Computed values

## MgBeC4 (Cmmm)
DD-r²SCANH results
calculated bandgap energy: 3.94 eV

## NiAs-type CoS
r²SCAN results
frequency of the lowest Γ-point optical mode (negative values denote imaginary frequencies): 108.4 1/cm

## RhClIBr (C2)
r²SCAN+D3(BJ)-ATM results
static εr: 6.8

## MgGe5 (P-62m, hexagonal)
GGA-PBEsol results
density of states within about 0.2 eV of the Fermi energy: 0.435 states/eV per atom